{"formula": "ordered In₀.₂₅Al₀.₇₅As", "sg": "P4̄3m", "case": "Rh_Al center, ordered phase of the alloy", "xc": "DD-RSH-CAM", "nearest-neighbour Rh–As distance, charge state -2 [Å]": 2.46, "distance of the Rh atom from the lattice site, charge -2 [Å]": 0.22}